Computed values

α-Al$_{2}$O$_{3}$ (space group R$\bar{3}$c, No. 167), Sb-for-Al substitution, charge -3, spin 1/2, about C1 symmetry, nucleus: Al with 6 O at 1.82 to 1.99 Å, 4.65 Å from the atom with the most spin / HSE06 hybrid DFT (remark: this charge is never the stable one; the isotropic part lacks core polarization) / principal ²⁷Al hyperfine coupling of smallest magnitude: 30.2 MHz / aluminum-27 A-tensor principal value ranked second by magnitude: 30.3 MHz / aluminum-27 A-tensor principal value with the largest magnitude: 35.0 MHz